Simulation summary

At the r2SCAN level, Mg<sub>16</sub>Al<sub>12</sub>Ge in R3m, No. 160 shows an atomic volume of 19.6 Å3/atom.

According to r2SCAN, Sr<sub>2</sub>MgIr<sub>4</sub>Ga<sub>3</sub> in P-4m2, No. 115 has a real permittivity ε′ at 633 nm of 0.31 and an optical dielectric constant (imaginary part, 633 nm) of 22.

According to r2SCAN, Zr<sub>4</sub>MnPd in P4/mcc, No. 124 has a net magnetic moment μ of 0.00 Bohr magnetons per atom.

At the r2SCAN level, InAsF6 in R-3 shows a 11 component of the elastic stiffness tensor in Voigt notation of 33.6 GPa, a 12 component of the elastic stiffness tensor in Voigt notation of 12.8 GPa, a 13 component of the elastic stiffness tensor in Voigt notation of 12.0 GPa, a 33 component of the elastic stiffness tensor in Voigt notation of 35.2 GPa, a 44 component of the elastic stiffness tensor in Voigt notation of 3.9 GPa and a 14 component of the elastic stiffness tensor in Voigt notation of 1.8 GPa.

At the r2SCAN + spin-orbit coupling level, C<sub>4</sub>H<sub>6</sub>N<sub>2</sub>O in C2/c, No. 15 shows a r2SCAN band gap with spin-orbit coupling of 4.86 eV.

At the r2SCAN level, FeCo<sub>4</sub>Zn<sub>2</sub> in Cmmm, No. 65 shows a position of the reflectivity dip of 410 nm and a reflectance at the dip of 50 %.

At the r2SCAN+rVV10 level, KAgCu<sub>2</sub>Cl<sub>4</sub> in I222, No. 23 shows an effective electron mass in the a direction of 0.43 m₀, an electron effective mass m<sub>e</sub>* along the b direction of 0.64 m₀ and a conduction-band effective mass along c of 0.68 m₀.

At the r2SCAN level, Ni<sub>12</sub>GeB<sub>5</sub> in Immm, No. 71 shows a width of the hyperbolic frequency range of 0.00 eV and a ⟨ε<sub>2</sub>^inter⟩ (800–2500 nm) of 55.

According to r2SCAN, ScNi<sub>2</sub>Sb in P6<sub>3</sub>/mmc, No. 194 has a plasma frequency of 3.79 eV, an rms band velocity at the Fermi level of 3.28 ×10⁵ m/s, a figure of merit ρ<sub>0λ</sub> of 14.1 ×10⁻¹⁶ Ω m², a min. plasma freq. of 2.19 eV, a highest plasma frequency ω<sub>p</sub> in any direction of 4.37 eV and a ρλ along the most favorable axis of 11.8 ×10⁻¹⁶ Ω m².

At the r2SCAN level, Ag<sub>2</sub>PdF<sub>8</sub> in P2<sub>1</sub>/c, No. 14 shows a computed E<sub>g</sub>^dir of 0.77 eV.

According to r2SCAN+U, CaFe<sub>5</sub>O<sub>7</sub> in Cmcm, No. 63 has a maximum local spin magnetic moment μ<sub>spin</sub> within a sphere of 3.83 μB and an energy difference E<sub>non</sub>-AM − E<sub>AM</sub> between the most stable non-altermagnetic and altermagnetic orders of -9.1 meV per magnetic atom.

According to r2SCAN, RbIrF6 in R-3m has an average atomic basin volume of rubidium from Bader analysis of 25.1 Å^3, an average atomic basin volume of iridium from Bader analysis of 10.9 Å^3 and an average atomic basin volume of fluorine from Bader analysis of 15.8 Å^3.